HSE06 hybrid DFT gives the complex formed by a substitutional yttrium impurity at the hafnium site and copper in an interstitial position in monoclinic HfO<sub>2</sub> (charge +1, spin 1/2, about C1 symmetry, nucleus: Cu with 4 O at 1.90 to 1.92 Å and 2 Hf at 2.55 Å, part of the defect and with the most spin) (remark: transition-metal guests' couplings missed their lab check; much of the isotropic part may be the PAW potential's error; the orbital term is left out, and may be large) an isotropic ⁶³Cu hyperfine coupling a of -377 MHz.